orthorhombic copper germanate in Pmma, #51
functional: LDA
remark: not the ground state
net magnetic moment: 0.00 μB/atom

rhombohedral Mg₄Au₂Sn in R3̄m, #166, neutral vacant Sn site, 28-atom simulation cell, with respect to the elemental phases
functional: r2SCAN+SOC
formation energy: 0.18 eV

Sn2Ge3SiN8 in R3m, neutral Sn vacancy (4-fold site), 28-atom cell
functional: HSE06
calculated widest gap near the Fermi level: 1.126 eV
calculated gap between filled and empty levels: 0.000 eV
net spin moment of the cell: 4 μB
largest spin moment on one atom: 0.693 μB

orthorhombic WAs in Pnma, #62
functional: TPSS
density of states within about 0.4 eV of the Fermi level: 0.521 states/eV per atom

Ca2AlGeAs in P-1, neutral As vacancy, 30-atom cell, from the pure elements
functional: PET-OMAD-S (machine-learned potential)
formation energy: 2.66 eV

Ba2CaGeTe4 in P2/m
functional: PBEsol
volume: 34.9 Å³/atom

stannite CuZn₂InS₄ in I4̄2m, #121, (100) slab, 10.8 Å thick film
functional: HISS
calculated smallest direct gap: 2.903 eV

orthorhombic Y₂Au₃Zn₄Al in C222, #21, substitutional Cd on the Au site (8-fold site), 1 of 9 replaced
functional: PBEsol
density of states within about 0.4 eV of the Fermi level: 0.456 states/eV per atom

Heusler TiCo₂Al, substitutional Rh on the Co site, 1 of 16 replaced
functional: PBEsol
density of states within about 0.4 eV of the Fermi level: 0.570 states/eV per atom
spin polarisation near the Fermi level: 37.98 %
net spin moment of the cell: 7.744 μB
largest spin moment on one atom: 0.626 μB

orthorhombic Cs₄Au₂AsSb in Amm2, #38, neutral Au antisite on the Sb site, supercell size: 32 atoms
functional: r2SCAN0
calculated widest gap near the Fermi level: 1.818 eV
calculated gap between filled and empty levels: 1.818 eV

trigonal Ru₂Co in P3̄m1, #164, substitutional Fe on the Ru site, 1 of 18 replaced
functional: HSE12s
remark: doubtful
net spin moment of the cell: 36.45 μB

rhombohedral Ti₅Ga₂N₃ in R3̄m, #166
functional: PBEsol
elastic constant C33: 319.5 GPa
elastic constant C44: 135.8 GPa
Poisson's ratio (Hill average): 0.225

orthorhombic W₂Cr in Cmcm, #63, (001) slab, 8.7 Å thick film
functional: r²SCAN
density of states within about 0.2 eV of the Fermi level: 0.874 states/eV per atom

monoclinic VMo₂NbS₈ in Cm, #8, neutral S antisite on the Mo site (site 2 of 2), supercell size: 24 atoms
functional: rVV10
density of states within about 0.4 eV of the Fermi level: 0.471 states/eV per atom

tetragonal Ru₃CoNiAl₅ in P4mm, #99, neutral interstitial N, 40-atom simulation cell, with respect to the elemental phases
functional: r²SCAN
formation energy: 1.00 eV

cubic PdNiSb in F4̄3m, #216
functional: TPSS
density of states within about 0.4 eV of the Fermi level: 0.657 states/eV per atom

Sc3RhNi2Sn3 in P-62m
functional: r2SCAN+rVV10
volume: 17.9 Å³/atom

orthorhombic TiNb₃Co₄Cu₂ in Amm2, #38
functional: PET-OMat-S (machine-learned potential)
bulk modulus: 175 GPa

tetragonal La₄YGa₅ in P4/mmm, #123, (110) slab, 10.3 Å thick film
functional: AM05
calculated band gap: 0.00 eV

orthorhombic Sc₄O in Cmce, #64, (110) slab, 8.4 Å thick film
functional: PBEsol
work function: 2.93 eV

Ba3Sn2BiO9 in P-3m1, neutral Bi-on-Sn antisite, 30-atom cell, from the pure elements
functional: LDA
remark: doubtful: it includes the strain energy of another functional's geometry
formation energy: 2.42 eV

tetragonal SrLiCuO₂ in P4̄m2, #115
functional: r²SCAN
formation energy: -1.89 eV/atom

monoclinic La₂MoO₆ in P2₁/c, #14, neutral La self-interstitial, 36-atom simulation cell, with respect to the elemental phases
functional: PBEsol
remark: doubtful: the cell isn't fully relaxed
formation energy: -2.82 eV

HfO2 in Pca21, H substituting for O (4-fold site), 1 in 16
functional: HSE06
remark: doubtful: it includes the strain energy of another functional's geometry
substitution energy: 6.36 eV

cubic BaBi₃ in Pm3̄m, #221, substitutional Si on the Bi site, 1 of 24 replaced
functional: r²SCAN
remark: doubtful
density of states within about 0.4 eV of the Fermi level: 0.537 states/eV per atom

tetragonal ordered Hf₀.₅Zr₂.₅In₂ in P4/mmm, #123, (110) slab, 4.4 Å thick film
functional: HSE06
work function: 3.92 eV

monoclinic CuIrS₂ in P2/m, #10, (100) slab, 11.8 Å thick film
functional: MACE-MPA-0 (machine-learned potential)
surface energy: 0.90 J/m2

Ti4GeSi in P4/mcc, neutral Ge vacancy, 24-atom cell
functional: HSE06
density of states within about 0.4 eV of the Fermi level: 0.466 states/eV per atom

cubic MgAuIn in F4̄3m, #216, (110) slab, 11.4 Å thick film
functional: r²SCAN
mean distance to the nearest neighbour: 2.754 Å
distance between the film's outermost nuclei: 9.285 Å
shortest distance between two atoms: 2.725 Å

orthorhombic Ti₃TaMo₈ in Immm, #71
functional: HISS
density of states within about 0.4 eV of the Fermi level: 0.571 states/eV per atom

tetragonal Ir₅Rh₄ in I4/mmm, #139, (100) slab, 12.1 Å thick film
functional: r²SCAN
density of states within about 0.2 eV of the Fermi level: 1.209 states/eV per atom

RbSiH3 in P21/m, (100) surface, 13.8 Å film
functional: LDA
remark: doubtful: it includes the strain energy of another functional's geometry
surface energy: 0.21 J/m2